Calculated properties

La3BN3 (P4/mmm); r²SCAN; stiffness matrix element C11 164 GPa; stiffness matrix element C12 102 GPa; stiffness matrix element C13 53.8 GPa; stiffness matrix element C33 339 GPa; stiffness matrix element C44 48.0 GPa; stiffness matrix element C66 85.0 GPa
Ag2Cr2O7 (P-1, no. 2); r²SCAN; stiffness matrix element C24 -1.5 GPa; stiffness matrix element C25 -0.5 GPa; stiffness matrix element C26 -12.8 GPa; stiffness matrix element C34 -0.8 GPa; stiffness matrix element C35 -4.3 GPa; stiffness matrix element C36 -2.2 GPa
MnCr2TaO8 (Cmmm); r²SCAN+U; stiffness matrix element C11 507 GPa; stiffness matrix element C12 17.2 GPa; stiffness matrix element C13 145 GPa; stiffness matrix element C22 445 GPa; stiffness matrix element C23 159 GPa; stiffness matrix element C33 490 GPa
TaNb2Ru3 (Pmma, no. 51); r²SCAN; stiffness matrix element C11 376 GPa; stiffness matrix element C12 145 GPa; stiffness matrix element C13 216 GPa; stiffness matrix element C22 441 GPa; stiffness matrix element C23 169 GPa; stiffness matrix element C33 389 GPa
Li5Sn2 (R-3m, no. 166); r²SCAN; stiffness matrix element C11 79.5 GPa; stiffness matrix element C12 12.8 GPa; stiffness matrix element C13 -3.7 GPa; stiffness matrix element C33 116 GPa; stiffness matrix element C44 19.0 GPa; stiffness matrix element C14 13.5 GPa
InSe (Pmmn); r²SCAN+rVV10; stiffness matrix element C44 25.7 GPa; stiffness matrix element C55 16.5 GPa; stiffness matrix element C66 16.3 GPa
CaNi4O6 (Cmcm, no. 63); r²SCAN+U; stiffness matrix element C11 303 GPa; stiffness matrix element C12 109 GPa; stiffness matrix element C13 104 GPa; stiffness matrix element C22 277 GPa; stiffness matrix element C23 134 GPa; stiffness matrix element C33 256 GPa
La3Al2Sn4 (C2/m, no. 12); r²SCAN; stiffness matrix element C11 87.4 GPa; stiffness matrix element C12 58.2 GPa; stiffness matrix element C13 22.4 GPa; stiffness matrix element C22 93.0 GPa; stiffness matrix element C23 49.4 GPa; stiffness matrix element C33 96.5 GPa
Ca2ZrPt7P3 (I-4m2, no. 119); r²SCAN; stiffness matrix element C11 231 GPa; stiffness matrix element C12 118 GPa; stiffness matrix element C13 129 GPa; stiffness matrix element C33 252 GPa; stiffness matrix element C44 59.0 GPa; stiffness matrix element C66 47.6 GPa
C14 GdRu2; r²SCAN; stiffness matrix element C11 191 GPa; stiffness matrix element C12 142 GPa; stiffness matrix element C13 142 GPa; stiffness matrix element C33 216 GPa; stiffness matrix element C44 30.9 GPa
Y3Zn2Ga9 (Immm, no. 71); r²SCAN; stiffness matrix element C11 148 GPa; stiffness matrix element C12 57.3 GPa; stiffness matrix element C13 49.6 GPa; stiffness matrix element C22 122 GPa; stiffness matrix element C23 57.9 GPa; stiffness matrix element C33 135 GPa
Ni5Ga (Cmmm, no. 65); r²SCAN; stiffness matrix element C44 134 GPa; stiffness matrix element C55 132 GPa; stiffness matrix element C66 126 GPa